rhombohedral Co4Se7S (#146) by r²SCAN (remark: doubtful: the cells may be in different spin or electronic states, so their differences needn't come from the stated change) → mixing enthalpy with respect to Pa-3 CoS2 and Pa-3 CoSe2 23.62 meV atom⁻¹